CdNi2O4 in No. 141; r2SCAN+U+rVV10; largest atomic moment: 1.02 μB; magnetisation: 0.31 T; lead of parallel spins over the best other order: 2 meV per magnetic atom
U2Pt3Al in No. 12; DFT (r2SCAN); largest atomic moment: 2.14 μB; magnetisation: 0.00 T; size of the spin polarisation at Fermi level: 0.00 %; lead of parallel spins over the best other order: -8 meV per magnetic atom
LiNi2S2 in No. 164; DFT (r2SCAN) (remark: the magnetic order is undecided); largest atomic moment: 0.55 μB; magnetisation: 0.23 T; size of the spin polarisation at Fermi level: 7 %; lead of parallel spins over the best other order: 0.0 meV per magnetic atom
Pb27Ti2MoO33 in No. 1; r2SCAN+rVV10 (remark: the magnetic order is undecided); largest atomic moment: 0.39 μB; magnetisation: 0.01 T; size of the spin polarisation at Fermi level: 12 %; lead of parallel spins over the best other order: -1 meV per magnetic atom